formula  space group  system  theory  remark  result
interstitial O in amorphous In-Ga oxide (In:Ga = 1:2)  -  at a site where it rests at charge 0 as a peroxide ion, with O bonded to Ga at 1.91 Å, Ga at 1.94 Å, and O bonded to Ga at 1.99 Å, Ga at 2.03 Å  HSE06  a learned potential made the glass; not checked against measurements, and a related check on crystals missed; a single hole may be bound too weakly; one site in one model; includes a lasting rearrangement of the glass  transition level below conduction band (0/-1) 0.69 eV
one N atom replacing one O atom in amorphous Ga-Zn oxide (Ga:Zn atomic ratio 2:1)  -  O site, original bond lengths Ga–O 1.94 Å, Zn–O 1.97 Å, Zn–O 1.98 Å, Ga–O 2.13 Å  DD-PBE0  a learned potential made the glass; not checked against measurements, and a related check on crystals missed; one site in one model; includes a lasting rearrangement of the glass  transition level below conduction band (+1/-1) 2.26 eV; transition level above valence band (+1/-1) 2.17 eV
an O vacancy holding one H in amorphous Sn-Zn oxide (Sn:Zn = 1:1)  -  mean over sites  HSE06  a learned potential made the glass; not checked against measurements; the RPA puts such levels lower in energy; some of its traps are shallow in r2SCAN, and may ionise in a larger cell  transition level below conduction band (+1/-1) -0.53 eV; transition level below conduction band (+1/-1, after any downhill hop at each charge) -0.78 eV
interstitial oxygen in amorphous indium gallium zinc oxide (In:Ga:Zn = 4:1:1)  -  site whose q = 0 relaxed structure is a peroxide, In–O distances 2.15 and 2.37 Å to one O and 2.15, 2.28 and 2.38 Å to its partner  DD-PBE0  a learned potential made the glass; not checked against measurements, and a related check on crystals missed; one site in one model; includes a lasting rearrangement of the glass  transition level below conduction band (0/-2) 1.13 eV; transition level above valence band (0/-2) 1.81 eV
V_O defect in amorphous InGaZnO4 with a low density of 4.75 g/cm³  -  168-atom supercell, sample 8  r²SCAN  a learned potential made the glass; not checked against measurements; the RPA puts such levels lower in energy; corrected for the glass's own relaxation  transition level below conduction band (+2/0, between each charge's most stable site) -0.03 eV
an O vacancy in amorphous In-Ga-Sn-Zn oxide (In:Ga:Sn:Zn = 2:1:1:2)  -  mean over sites  HSE06 (relaxed in HSE06)  a learned potential made the glass; not checked against measurements; the RPA puts such levels lower in energy; some of its traps are shallow in r2SCAN, and may ionise in a larger cell  transition level below conduction band (+2/0) -0.33 eV; transition level below conduction band (+2/0, after any downhill hop at each charge) -0.52 eV; transition level below conduction band (+2/0, with both charges kept at one site) -0.16 eV
N on O's site in amorphous In-Ga oxide (In:Ga = 1:5)  -  at an O site originally bonded to Ga at 1.84 Å, Ga at 1.91 Å, Ga at 1.95 Å  HSE06 (relaxed in HSE06)  a learned potential made the glass; not checked against measurements, and a related check on crystals missed; the RPA puts such levels lower in energy; one site in one model  transition level below conduction band (+1/-1) 1.36 eV
GeSi3  P-4m2, no. 115  Cu_i, atomically ordered alloy  DD-RSH-CAM  a lower state may be missing; a less sure level; may be too deep; less sure for a partly filled d or f shell; this method missed its lab check  transition level below conduction band (+1/0) 0.09 eV